Calculated properties

Calculations on a neutral Cu vacancy (site 3 of 4) in Cu6InSi in Pmm2 (32-atom cell, from the pure elements) with hybrid DFT (HSE06) (remark: doubtful: it includes the strain energy of another functional's geometry) yield a defect formation energy of 0.7 eV.